We ran RPBE//rev-vdW-DF2 on NH3 adsorbed on Ru(10-15) precovered with 1.8 (EtCp) per nm² (1.69 nm² cell) (remark: the same calculation in rev-vdW-DF2 missed its lab check on clean surfaces; the clean surface's cell may differ in width) and found that its change in adsorption energy from the clean surface (positive if weaker) is 0.57 eV.
When MoCl4 on the (321) surface of molybdenum precovered with 7.2 CO species per nm² (1.11 nm² of surface per periodic cell) is calculated with optB88-vdW//rev-vdW-DF2 (remark: the same calculation in rev-vdW-DF2 missed its lab check on clean surfaces; the layer rearranges into a higher form than its reference, and a lower one may exist; an adsorbed state may be short-lived; it may split as it lands), the change in adsorption energy from the clean surface (positive if weaker) is 2.09 eV.